Simulation summary

- Co2O3 (C2/m): r²SCAN shear strain at the peak stress 35 %, ideal shear strength of the (001) planes along a 29.1 GPa